Calculated properties

* α-Ga2O3 (#167): r²SCAN+D3(BJ)-ATM calculated largest gap near EF 3.609 eV, calculated energy of the lowest unoccupied state relative to the highest occupied state 3.609 eV; vs experiment: band gap 5.1 eV (α, corundum)
* Ca3Au4 (#148), gold-site silver (site 1 of 3), on 1 of 16 sublattice sites: r²SCAN+SOC (remark: doubtful: it includes the strain energy of another functional's geometry) energy of substitution 0.91 eV
* K3BiO4(100) surface (#2), 12.1 Å thick: PBEsol calculated smallest valence-to-conduction band gap at the same k-point 1.361 eV
* Ni5AuSn2 (#40), neutral vacancy on the gold sublattice, 48-atom simulation cell: r²SCAN mean density of states in a window of roughly ±0.4 eV centred on EF 0.695 states/eV per atom
* NaMn3O6(010) surface (#12), 4.2 Å thick: PBEsol ionization energy 5.15 eV
* K2HfH6 (#189): r²SCAN CBM effective mass 1.52 m_0
* Ga3AlAs2Sb2 (#6), gallium-site lead (site 3 of 3), on 1 of 12 sublattice sites: HSE06 calculated largest gap near EF 0.238 eV, calculated energy of the lowest unoccupied state relative to the highest occupied state 0.000 eV
* At2Br, I substituting for Br in a sheet, 1 in 12: HSE06 (remark: doubtful: it relaxed to a cell whose proportions differ from the given one's by over 8%) calculated largest gap near EF 2.311 eV, calculated energy of the lowest unoccupied state relative to the highest occupied state 2.311 eV
* BaSrPt4GeSb3 (I212121): SevenNet-l3i5 (machine-learned potential) atomic volume 23.7 A^3/atom
* Nb7Mo (#139), molybdenum-site rhenium, on 1 of 4 sublattice sites: PBEsol mean density of states in a window of roughly ±0.4 eV centred on EF 1.194 states/eV per atom
* Sc3Si (#62): HSE06 mean density of states in a window of roughly ±0.4 eV centred on EF 0.772 states/eV per atom
* Ti3NbGe8 (#21): LDA mean density of states in a window of roughly ±0.4 eV centred on EF 0.345 states/eV per atom
* CoPt4Cu5(001) surface (#2), 11.3 Å thick: PBEsol+DMFT maximum PM-phase persistent d-shell moment 1.756 μ_B, largest instantaneous d-shell magnetic moment 1.950 μ_B
* Rb2KTlI4 (P2/m), neutral I vacancy (next to 2 K, 3 Rb and 1 Tl), 32-atom cell: DD-RSH-CAM calculated largest gap near EF 3.299 eV, calculated energy of the lowest unoccupied state relative to the highest occupied state 1.796 eV, total magnetic moment per cell 1 μ_B, maximum site-projected spin moment 0.236 μ_B
* BSF (P21/m), neutral B vacancy, 24-atom cell: DD-r²SCANH (remark: doubtful: a hybrid seldom loses a moment, so this one has probably kept a false state from its start) calculated largest gap near EF 3.548 eV, calculated energy of the lowest unoccupied state relative to the highest occupied state 0.000 eV, total magnetic moment per cell 0.000 μ_B, maximum site-projected spin moment 0.000 μ_B
* Zr8C3N2 (#12), neutral vacancy on the carbon sublattice (site 1 of 2), 26-atom cell, μi = μi(pure element): GAM (remark: doubtful: it includes the strain energy of another functional's geometry) formation enthalpy 1.01 eV
* Fe6Pt3PdNi2 (#123): LDA mean density of states in a window of roughly ±0.4 eV centred on EF 0.985 states/eV per atom, DOS spin polarization near EF -24.13 %, maximum site-projected spin moment 2.639 μ_B
* BaAgSi (Immm), (100) surface, 8.9 Å film: r²SCAN+SOC (remark: doubtful) mean density of states in a window of roughly ±0.2 eV centred on EF 0.664 states/eV per atom
* Ba2Pt6AlP (#166): r²SCAN mean density of states in a window of roughly ±0.2 eV centred on EF 0.374 states/eV per atom
* TaNi3 (#194): PBEsol calculated band gap Eg 0.00 eV
* GaAl6P3As4 (#44), neutral antisite gallium on the arsenic sublattice (site 4 of 4), 28-atom simulation cell: HSE06 (remark: doubtful: a hybrid seldom loses a moment, so this one has probably kept a false state from its start) calculated largest gap near EF 0.629 eV, calculated energy of the lowest unoccupied state relative to the highest occupied state 0.000 eV, total magnetic moment per cell 0.000 μ_B, maximum site-projected spin moment 0.000 μ_B
* NaAgGa2S4 (#82), neutral vacancy on the gallium sublattice (site 1 of 2), 32-atom simulation cell: r²SCAN total magnetic moment per cell 2.992 μ_B, maximum site-projected spin moment 0.318 μ_B
* HfNbCS(11-20) surface (#187), 5.0 Å thick: HSE06 work function Φ 3.57 eV
* Zr2V3Ir(10-10) surface (#194), 8.9 Å thick: r²SCAN+SOC mean density of states in a window of roughly ±0.2 eV centred on EF 1.178 states/eV per atom